DFT results

Calculations on NiAgIn4 intermetallic (P4/mmm) with PET-OMat-S (machine-learned potential) yield a volume of 22 Å³/atom.